Calculated properties

Within PBE, ScAuC2 (P4/nmm) is found to have a ΔEf of 0.3 eV/atom. Within r2SCAN, ZrSSe (No. 5) is found to have a ΔEf of -1.7 eV/atom.